1. Sn3Ge2SiN8 in C2/m, neutral antisite Si on the Sn sublattice (SiSn) (6-fold site), 28-atom host supercell, chemical potentials taken from the elemental phases: r²SCAN (remark: doubtful: it includes the strain energy of another functional's geometry) energy of formation -2.45 eV
2. cobalt monoaluminide(10-10) surface in P63/mmc, t_film = 7.0 Å: GGA-PBE (remark: doubtful: it includes the strain energy of another functional's geometry) surface energy γ 1.21 J/m^2
3. Ga2PSb(11-20) surface in P3m1, t_film = 8.1 Å: GGA-PBEsol surface energy γ 0.45 J/m^2
4. NaCl-type calcium monoselenide(001) surface, t_film = 11.8 Å: HSE06@PBE VBM depth below vacuum 5.37 eV